Computed values

Task: estimate the r2SCAN on r2SCAN+rVV10 geometries result for an F atom (in HF, which has no bond to the surface; bonded to H; accepting an H bond from O, donating an H bond to O) of reacted atomic F (turned into HF (with H from the slab, with no bond to the surface)) on hydroxylated (0001) surface of α-Al₂O₃ with a bridging OH density of 15.3 nm⁻² (θ = 0.73 nm⁻²) (remark: other products may be lower).
Answer: ground-state partial charge on F from Bader analysis -0.83 e, QTAIM charge of F in the presence of the core hole, including the hole's charge -0.01 e and change in adsorbate Bader electron population from the ground state to the core-hole state (overestimates electron transfer) 0.17

Q: What does DFT-r2SCAN give for the F interstitial in hexagonal Ta₂AlC (P6₃/mmc, #194) (energetically preferred site, F with 3 Al and 2 Ta neighbors)?
A: The partial charge on fluorine from Bader analysis is -1.01 e and the fluorine atomic volume V from Bader partitioning is 10.3 Å³.

Task: estimate the r2SCAN on r2SCAN+rVV10 geometries result for an F atom (in F5W; bonded to W; accepting 2 H bonds from N; one of 4 alike) of the adsorbed product of the step N-H* + WF6 → N-WF5* + HF on TiN(111), with a full layer of NH in the places of the next N (coverage 1.08 per nm²) (remark: an idealized termination; the product may have lower forms).
Answer: ground-state partial charge on F from Bader analysis -0.65 e, QTAIM charge of F in the presence of the core hole, including the hole's charge 0.01 e, change in adsorbate Bader electron population from the ground state to the core-hole state (overestimates electron transfer) 0.73 and spread of the F 1s initial-state shifts across like atoms (highest minus lowest) 0.10 eV

Task: estimate the r2SCAN on r2SCAN+rVV10 geometries result for an F atom (bonded to Cl; F-Cl 1.66 Å) of intact adsorbed ClF3 on fluorinated (001) surface of monoclinic HfO₂ with a bridging F coverage of 7.6 nm⁻² (θ = 0.95 nm⁻²) (remark: one of several forms of this termination; the surface is metastable, as it has a lower form; at best metastable, as a reacted form is lower; less sure, as electrons probably drifted into a level that the hole pulls down).
Answer: QTAIM charge of F in the presence of the core hole, including the hole's charge 0.12 e and change in adsorbate Bader electron population from the ground state to the core-hole state (overestimates electron transfer) 0.29

Q: What does r2SCAN on r2SCAN+rVV10 geometries give for an F atom (in F4W; bonded to W, and to W of the surface; F-W 1.99 Å, F-surface W 2.12 Å) of the adsorbed product of the step WF5* → WF4* + F* (earlier: WF6 dissociates at its bond to F) on uncovered (110) face of tungsten (θ = 0.88 nm⁻²) (remark: the product may have lower forms)?
A: The ground-state partial charge on F from Bader analysis is -0.69 e, the QTAIM charge of F in the presence of the core hole, including the hole's charge is -0.05 e and the change in adsorbate Bader electron population from the ground state to the core-hole state (overestimates electron transfer) is 0.63.

Task: estimate the r2SCAN on r2SCAN+rVV10 geometries result for an F atom (bonded to C; one of 3 alike) of intact adsorbed CF3 on clean (010) face of orthorhombic NiSi (Pnma, shortest axis b) (θ = 0.89 nm⁻²) (remark: the thin slab distorts; the surface is metastable, as it has a lower form; at best metastable, as a reacted form is lower).
Answer: ground-state partial charge on F from Bader analysis -0.68 e, QTAIM charge of F in the presence of the core hole, including the hole's charge 0.03 e, change in adsorbate Bader electron population from the ground state to the core-hole state (overestimates electron transfer) 0.30 and spread of the F 1s initial-state shifts across like atoms (highest minus lowest) 0.08 eV

Task: estimate the r2SCAN on r2SCAN+rVV10 geometries result for an F atom (bonded to 3 Ta of the surface) of reacted SiF4 (split into F3Si (on Ta) and F (on Ta)) on uncovered (110) face of tantalum (θ = 0.81 nm⁻²) (remark: other products may be lower).
Answer: ground-state partial charge on F from Bader analysis -0.79 e, QTAIM charge of F in the presence of the core hole, including the hole's charge -0.10 e and change in adsorbate Bader electron population from the ground state to the core-hole state (overestimates electron transfer) 0.34

Task: estimate the r2SCAN on r2SCAN+rVV10 geometries result for an F atom (bonded to Si, and to Zr of the surface; F-Si 1.67 Å, F-surface Zr 2.35 Å) of intact adsorbed SiF4 on bare monoclinic ZrO2(-111) (coverage 0.75 per nm²) (remark: at best metastable, as a reacted form is lower).
Answer: ground-state partial charge on F from Bader analysis -0.84 e, QTAIM charge of F in the presence of the core hole, including the hole's charge -0.04 e and change in adsorbate Bader electron population from the ground state to the core-hole state (overestimates electron transfer) 0.16